Simulation summary

We ran LDA on InS [#12] (+3% biaxial strain in the (010) plane) and found that its lowest optical-branch frequency at the BZ center (negative for an imaginary mode) is 58.50 cm-1. We ran MACE-MPA-0 (machine-learned potential) on ScBAs2 [#8] and found that its B_0 is 63 GPa. When ordered Ge0.25Si0.75O2 [#71] is calculated with r2SCAN, the calculated lowest direct bandgap is 4.848 eV. When La4FeCuO8 [Cmmm] (+1.6% biaxial strain in the (010) plane) is calculated with PBEsol (remark: doubtful), the N(E) within ~0.4 eV of E_F is 0.099 states/eV per atom and the spin polarisation near the Fermi level is -18.83 %. We ran PBEsol on GaAlPAs [Pmm2] (-1.6% uniaxial strain along [010]) and found that its lowest optical-branch frequency at the BZ center (negative for an imaginary mode) is 93.11 cm-1. When PtNi3Si4 [#26] (-1.5% biaxial strain in the (001) plane) is calculated with PBE, the longest Pt bond length in the first coordination shell is 2.795 angstrom and the lattice strain perpendicular to the (001) planes is 1.373 %. When a freestanding sheet of TiPtS2Se2 is calculated with PBEsol (remark: doubtful), the ionization potential is 5.2 eV. When ordered NiGe0.25Si0.75 [#146] is calculated with LDA, the a-axis length is 6.319 angstrom, the c-axis length is 7.838 angstrom, the theoretical density is 7.198 g/cm3, the mean NN distance is 2.345 angstrom, the minimum first-shell distance around Si is 2.328 angstrom and the longest Si bond length in the first coordination shell is 2.803 angstrom. When WCrO6 [#123] is calculated with PBE, the V/N is 13 Å³ per atom. We ran PET-OMat-S (machine-learned potential) on HfWTiN3 [#44] and found that its lowest optical-branch frequency at the BZ center (negative for an imaginary mode) is -128.0 cm-1. We ran rev-vdW-DF2 on PbSiBi2 [#160] and found that its heat of formation is 0.3 eV/atom. We ran PBE on ordered Ga1.5In1.5N2As [#8] and found that its theoretical density is 6.001 g/cm3, its mean NN distance is 2.105 angstrom, its a-axis length is 19.17 angstrom, its unit cell dimension b is 3.656 angstrom, its c-axis length is 5.995 angstrom and its conventional-cell β is 90.37 deg. We ran MACE-MPA-0 (machine-learned potential) on LiSbTe2 [P-3m1] (-3% uniaxial strain along [0001], other dimensions held) and found that its lowest optical-branch frequency at the BZ center (negative for an imaginary mode) is 69.45 cm-1. When CaCdF4 [#166] (+2.25% biaxial strain in the (10-10) plane, other dimensions held) is calculated with PBE (remark: doubtful), the hole conductivity effective mass (directional harmonic mean) is 3.917 m0. We ran PBE on BaRhAgAs2 [#119] (-3% biaxial strain in the (001) plane) and found that its a-axis length is 4.297 angstrom, its c-axis length is 12.32 angstrom, its theoretical density is 7.272 g/cm3, its mean NN distance is 2.745 angstrom, its minimum first-shell distance around As is 2.563 angstrom and its longest As bond length in the first coordination shell is 2.563 angstrom. When Sn2CGe [#186] (+2% biaxial strain in the (0001) plane) is calculated with optB86b-vdW, the N(E) within ~0.2 eV of E_F is 0.178 states/eV per atom.